* clean TiN (100) facet, reaction Mo(cht)(CO)3 → C10H7MoO3* + H* (by C-H scission, on the surface's metal atoms; Mo(cht)(CO)3 = tricarbonyl(cycloheptatriene)molybdenum) at a full inhibitor layer of butanal (bound by butanal → C4H7O* + ½ H2; 5.6 per nm²), 1.78 nm² cell, gas at 10 Pa: transition-state theory on rev-vdW-DF2//r2SCAN+rVV10 (remark: not checked against measurements; a higher saddle may lie on the way; its electronic state is in doubt; with estimated vibrations) log10 of the rate constant of the reaction from the adsorbed state in s⁻¹ (250 °C) -27.8
* H-capped silicon (100)-(2×1) surface, one H on each atom of the dimers, reaction MoCp2H2 → MoH(C5H5)2* + H* (opening one of the surface's Si-Si bonds; MoCp2H2 = bis(cyclopentadienyl)dihydridomolybdenum), 1.18 nm² cell, gas at 10 Pa: transition-state theory on HSE06-D3(BJ)//r2SCAN+rVV10 (remark: r2SCAN+rVV10 missed its lab check on sticking probabilities) log10 of the rate constant of the reaction from the adsorbed state in s⁻¹ (250 °C) -1.0
* amorphous Si3N4 with 4.3 NH2 and 4.3 NH per 100 Å² of surface, reaction Ru(tmm)(CO)3 → Ru(tmm)(CO)2* + CO (Ru(tmm)(CO)3 = tricarbonyl(trimethylenemethane)ruthenium) at a full inhibitor layer of hexafluoroacetylacetone (enol) (bound by Hhfac + NH2* → C5HO2F6* + NH3; 1.7 per nm²), 1.16 nm² cell, gas at 10 Pa: transition-state theory on HSE06-D3(BJ)//r2SCAN+rVV10 (remark: not checked against measurements; an unconfirmed saddle; its edge-sharing tetrahedra may be unusually reactive; one patch of a glass that a learned potential made; the slab has a lower form; with estimated vibrations) log10 of the rate constant of the reaction from the adsorbed state in s⁻¹ (250 °C) -10.9
* bare Ru(0001), reaction Mo(cht)(CO)3 → Mo(cht)(CO)2* + CO* (Mo(cht)(CO)3 = tricarbonyl(cycloheptatriene)molybdenum), 1.01 nm² cell, gas at 10 Pa: transition-state theory on optB88-vdW//r2SCAN+rVV10 (remark: r2SCAN+rVV10 missed its lab check on sticking probabilities; a higher saddle may lie on the way; a lower path may exist; the adsorbed molecule has a nearly broken bond) log10 of the rate constant of the reaction from the adsorbed state in s⁻¹ (250 °C) 6.8
* OH-terminated amorphous HfO2 (6.7 OH nm⁻²), reaction Hf(NMe2)4 → HfC8H24N4(H)* (in which the surface's O-H bond parts, with what it took from the surface in brackets; Hf(NMe2)4 = tetrakis(dimethylamido)hafnium) at a full inhibitor layer of butylphosphonic acid (bound by BuPO3H2 + OH* → PC4H10O3* + H2O; 3.3 per nm²), 1.19 nm² cell, gas at 10 Pa: transition-state theory on HSE06-D3(BJ)//r2SCAN+rVV10 (remark: not checked against measurements; an unconfirmed saddle; one patch of a glass that a learned potential made; with estimated vibrations) log10 of the rate constant of the reaction from the adsorbed state in s⁻¹ (250 °C) -2.9
* SiOCH, modeled as methylated amorphous SiO2 with 2.8 Si-CH3 and 1.4 OH per nm², reaction O-H* + Ru(EtCp)2 → O-Ru(EtCp)* + EtCpH (Ru(EtCp)2 = bis(ethylcyclopentadienyl)ruthenium) at a full inhibitor layer of butyltrihydroxysilane (bound by Si(nBu)(OH)3 → SiC4H11O3* + H*; 2.8 per nm²), less one molecule per cell,, 1.45 nm² cell, gas at 10 Pa: transition-state theory on HSE06-D3(BJ)//r2SCAN+rVV10 (remark: not checked against measurements; one patch of a glass that a learned potential made; the slab may have a lower form; with estimated vibrations) log10 of the rate constant of the reaction from the adsorbed state in s⁻¹ (250 °C) -14.9
* bare W(110) surface, reaction WCl5 → WCl5* (between the inhibitors) at a full inhibitor layer of bis(dimethylamino)dimethylsilane (bound by SiMe2(NMe2)2 → SiC4H12N* + C2H6N*; 1.3 per nm²), 1.48 nm² cell, gas at 10 Pa: transition-state theory on rev-vdW-DF2//r2SCAN+rVV10 (remark: not checked against measurements; from a constrained structure, not a true saddle; the adsorbed precursor is ionized, so this holds only at about one per cell; the top may be a constrained point on the way into the layer; with estimated vibrations) log10 of the rate constant of the reaction from the adsorbed state in s⁻¹ (400 °C) 10.1
* OH-terminated amorphous Al2O3 (7.2 OH nm⁻²), reaction O-H* + Mo(NtBu)2(NMe2)2 → O-Mo(NtBu)2(NMe2)* + HNMe2 (Mo(NtBu)2(NMe2)2 = bis(tert-butylimido)bis(dimethylamido)molybdenum) at a full inhibitor layer of aniline (bound by aniline + OH* → C6H6N* + H2O; 4.5 per nm²), less one molecule per cell,, 1.11 nm² cell, gas at 10 Pa: transition-state theory on rev-vdW-DF2//r2SCAN+rVV10 (remark: not checked against measurements; crowded by its periodic images; from a constrained structure, not a true saddle; one patch of a glass that a learned potential made; the slab has a lower form; with estimated vibrations) log10 of the rate constant of the reaction from the adsorbed state in s⁻¹ (250 °C) -50.0
* OH-terminated amorphous TiO2 (4.1 OH nm⁻²), reaction C6H11* + H2 → C6H12 + H* at a full inhibitor layer of 3-hexyne (bound by hexyne + H* → C6H11*; 2.7 per nm²), 1.46 nm² cell, gas at 10 Pa: transition-state theory on rev-vdW-DF2//r2SCAN+rVV10 (remark: r2SCAN+rVV10 missed its lab check on layers' densities and losses; one patch of a glass that a learned potential made; with estimated vibrations) log10 of the rate constant of the reaction from the adsorbed state in s⁻¹ (250 °C) -19.1
* OH-terminated amorphous Ta2O5 (4.7 OH nm⁻²), reaction Hf(NEtMe)4 → Hf(NEtMe)3* + NEtMe* (Hf(NEtMe)4 = tetrakis(ethylmethylamido)hafnium), 1.27 nm² cell, gas at 10 Pa: transition-state theory on ωB97M-V//r2SCAN+rVV10 (remark: r2SCAN+rVV10 missed its lab check on sticking probabilities; crowded by its periodic images; one patch of a glass that a learned potential made; other bonds change too; the slab has a lower form; with estimated vibrations) log10 of the rate constant of the reaction from the adsorbed state in s⁻¹ (250 °C) 5.5
* bare Mo(110) surface, reaction SiMe2(nBu)(NMe2) → SiMe2(nBu)* + NMe2* (SiMe2(nBu)(NMe2) = butyl(dimethylamino)dimethylsilane), 1.12 nm² cell, gas at 10 Pa: transition-state theory on optB88-vdW//r2SCAN+rVV10 (remark: r2SCAN+rVV10 missed its lab check on sticking probabilities; crowded by its periodic images; with estimated vibrations) log10 of the rate constant of the reaction from the adsorbed state in s⁻¹ (250 °C) 5.9
* Cu2O(100) with 5.6 bridging OH per nm² (a model of copper's native oxide), reaction Hf(OtBu)4 → Hf(OtBu)3* + OtBu* (with further changes of bonds; Hf(OtBu)4 = tetrakis(tert-butoxo)hafnium), 1.43 nm² cell, gas at 10 Pa: transition-state theory on optB88-vdW//r2SCAN+rVV10 (remark: r2SCAN+rVV10 missed its lab check on sticking probabilities; crowded by its periodic images; includes a rearrangement of the surface; with estimated vibrations) log10 of the rate constant of the reaction from the adsorbed state in s⁻¹ (250 °C) 6.6